First-principles data

crystal	system	functional	remark	result
amorphous phase of In-Ga-Zn-O with 2:1:1 cation stoichiometry	O atom (bonded to 3 In and 1 Zn; 3.13 Å from the defect) at interstitial H (charge -1; as a hydroxyl; nearest metals Ga at 2.4 Å, Zn at 2.5 Å, In at 2.6 Å, Zn at 2.7 Å and Ga at 3.1 Å)	r2SCAN	such values missed their lab check; a learned potential made the glass; metals trap two of the electrons, and in HSE06 such forms are almost never as stable as charge +1; includes a lasting rearrangement of the glass	quadrupole coupling C_Q of ¹⁷O -1.84 MHz; field-gradient asymmetry η 0.71
amorphous phase of In-Ga-Zn-O with 4:1:1 cation stoichiometry	O atom (bonded to 2 In, 1 Ga and 1 Zn; 3.26 Å from the defect) at interstitial H (charge +1; as a hydroxyl; nearest metals In at 2.7 Å, Ga at 2.7 Å, In at 2.7 Å, In at 2.8 Å and In at 2.9 Å)	HSE06 on r2SCAN geometries	such values missed their lab check; a learned potential made the glass	quadrupole coupling C_Q of ¹⁷O 1.93 MHz
a-InGaZnO₄	O atom (bonded to 1 In, 1 Ga and 1 Zn; 3.48 Å from the defect) at interstitial H (charge -1; as H on metal; nearest metals In at 1.9 Å, Ga at 2.0 Å, Zn at 2.6 Å, Ga at 3.1 Å and Zn at 3.4 Å)	r2SCAN	such values missed their lab check; a learned potential made the glass; usually not the lowest form at this charge; the sign means little, as η is near 1	quadrupole coupling C_Q of ¹⁷O 3.28 MHz; field-gradient asymmetry η 0.97
amorphous oxide of In and Zn in the atomic ratio 1:5	O atom (bonded to 1 In and 3 Zn at 1.94 to 2.13 Å), defect-free, melt-quenched sample 2	HSE06 on r2SCAN geometries	such values missed their lab check; a learned potential made the glass	quadrupole coupling C_Q of ¹⁷O -1.29 MHz
amorphous phase of In-Ga-Zn-O with 4:2:3 cation stoichiometry	O atom (bonded to 1 In and 3 Zn; 3.02 Å from the defect) at an O vacancy (charge +2; the missing O was bonded to 1 In, 1 Ga and 2 Zn; nearest metals Zn at 2.1 Å, In at 2.5 Å, Ga at 2.6 Å, Zn at 2.7 Å and Zn at 3.5 Å)	HSE06 on r2SCAN geometries	such values missed their lab check; a learned potential made the glass; includes a lasting rearrangement of the glass	quadrupole coupling C_Q of ¹⁷O 2.21 MHz
amorphous oxide of In and Ga in the atomic ratio 1:1	O atom (bonded to 2 In and 1 Ga; 2.35 Å from the defect) at an O vacancy (charge +2; the missing O was bonded to 2 In and 1 Ga; nearest metals In at 2.1 Å, Ga at 2.5 Å, In at 2.6 Å, In at 3.2 Å and In at 3.3 Å)	HSE06 on r2SCAN geometries	such values missed their lab check; a learned potential made the glass; includes a lasting rearrangement of the glass	quadrupole coupling C_Q of ¹⁷O 5.41 MHz
a-In₂O₃	O atom (bonded to 3 In; 3.10 Å from the defect) (the lower in coupling of 2 such) at an O vacancy holding one H (charge +1; as H on metal; the missing O was bonded to 3 In; nearest metals In at 2.1 Å, In at 2.3 Å, In at 3.1 Å, In at 3.7 Å and In at 3.9 Å)	LAK on r2SCAN geometries	such values missed their lab check; a learned potential made the glass; includes a lasting rearrangement of the glass	quadrupole coupling C_Q of ¹⁷O -4.35 MHz
amorphous In-Ga-Zn oxide (In:Ga:Zn = 3:1:1)	O atom (bonded to 2 In and 1 Ga at 1.84 to 2.11 Å), defect-free, quenched sample 3	LAK on r2SCAN geometries	such values missed their lab check; a learned potential made the glass	quadrupole coupling C_Q of ¹⁷O 4.12 MHz